First-principles data

Rh4Sb3AsSe4 (R3)
functional: r2SCAN+SOC
E_form: -0.6 eV atom⁻¹

BaMg2SbBi (#156)
functional: GGA-PBEsol
E_form: -0.7 eV atom⁻¹

RbAgO2 (#47)
functional: LDA
E_form: -1.0 eV atom⁻¹

β-MoNi4
functional: SCAN+rVV10
E_form: 0.0 eV atom⁻¹

Sc3GeO (#221)
functional: MACE-MPA-0 (machine-learned potential)
E_form: -1.6 eV atom⁻¹

Y2PdSn3 (#8)
functional: vdW-DF3-opt1
remark: doubtful: it includes the strain energy of another functional's geometry
E_form: -0.7 eV atom⁻¹

V2Pt3Pd (#25)
functional: LDA
remark: doubtful: it includes the strain energy of another functional's geometry
E_form: -0.5 eV atom⁻¹

HfPtS2Se2 (#164)
functional: rVV10
E_form: -1.0 eV atom⁻¹

Ba2SrNa (Pmmm)
functional: r²SCAN
E_form: 0.0 eV atom⁻¹

HfTaWMo (Pm)
functional: GGA-PBEsol
E_form: 0.0 eV atom⁻¹

HgTl2SnI4 (#12)
functional: HSE
E_form: -0.6 eV atom⁻¹

LaCoH6 (#166)
functional: TPSS
E_form: -0.4 eV atom⁻¹

RbYIn2Cl6 (#146)
functional: GGA-PBEsol
E_form: -1.7 eV atom⁻¹

ordered In0.25Al0.75Bi (#8)
functional: r²SCAN
E_form: 0.0 eV atom⁻¹

MgPdAgIn (#216)
functional: SCAN
E_form: -0.5 eV atom⁻¹

NaAlP2Se3S3 (#1)
functional: vdW-DF2
E_form: -0.6 eV atom⁻¹